{"compound": "individual Ru adatom on a one-atom-thick Pt overlayer lattice-matched to its Ru(0001) substrate", "method": "transition-state theory on PBEsol with r2SCAN+rVV10's prefactor", "remark": "not checked against measurements; the added element's arrangement is assumed; only a scale, as the barrier is under 3 kT", "hopping rate per path in the easiest direction at 400 °C [s⁻¹]": 1.3e+11}